Computed values

Task: estimate the revPBE result for Fe4TeSeO12 in Cmmm, No. 65 (remark: doubtful: it includes the strain energy of another functional's geometry).
Answer: energy of mixing from Fe2TeO6 and Fe2SeO6 in the P42/mnm structure 2.409 meV/atom